formula	symmetry	theory	result	experimental value
Th₂N₂Te	I4/mmm	r2SCAN+rVV10	calculated density 9.42 g/cc; E_hull (compound itself excluded from the hull) -360 meV per atom; E_coh per atom 7.11 eV per atom	density = 9.44 g/cm³ ((Na0.25Bi0.75)2O2Cl type, X-ray density)
Zr₂SnB	P6₃/mmc	r²SCAN	calculated density 6.67 g/cc; E_hull (compound itself excluded from the hull) 154 meV per atom; E_coh per atom 5.88 eV per atom; DOS at EF 0.27 per eV per atom	-
RbK₂InP₂	Ibam	r2SCAN+rVV10	calculated density 2.91 g/cc; E_hull (compound itself excluded from the hull) 26 meV per atom; E_coh per atom 2.58 eV per atom	-
Ca₄(SeO₃)Se₃	R3m	optB86b-vdW	calculated density 3.91 g/cc; E_hull (compound itself excluded from the hull) 137 meV per atom	-
BaTa₂Se₄	Imm2	r²SCAN	calculated density 7.67 g/cc; E_coh per atom 5.26 eV per atom	-
Ra3Pd2Ag3Tl	P-62m	r²SCAN	calculated density 8.95 g/cc; E_coh per atom 2.84 eV per atom; DOS at EF 0.271 per eV per atom	-
LiCu₂Au	P4/nmm	r²SCAN	calculated density 10.25 g/cc; E_coh per atom 3.37 eV per atom; DOS at EF 0.253 per eV per atom	-
LaCuAl₄Ge₂	P4/mmm	GGA-PBEsol	calculated density 5.12 g/cc; DOS at EF 0.31 per eV per atom	-
Ti₆Re	R3̄	r²SCAN	calculated density 6.70 g/cc; E_hull (compound itself excluded from the hull) 66 meV per atom; E_coh per atom 5.18 eV per atom; DOS at EF 1.13 per eV per atom	-
CsInSiS₄	I222	r2SCAN+rVV10	calculated density 3.09 g/cc; E_coh per atom 3.97 eV per atom	-
K₂HfO₃	Cmc2₁	r2SCAN+rVV10	calculated density 4.87 g/cc; E_hull (compound itself excluded from the hull) 22 meV per atom; E_coh per atom 5.60 eV per atom	-
Ni2Zn2Al	I4/mmm	BEEF-vdW	calculated density 7.14 g/cc; DOS at EF 0.41 per eV per atom	-